DFT results

interstitial Cr atom in amorphous hydrogenated silicon nitride, a-SiN:H, containing 20 at.% H, cell average, taking the minimum-energy configuration from each cell by r2SCAN (remark: not checked against measurements; the glass is a bond-switching model; the guest binds to a flaw of the glass in some cells; inside a band) => transition level above valence band (+3/+2) -0.19 eV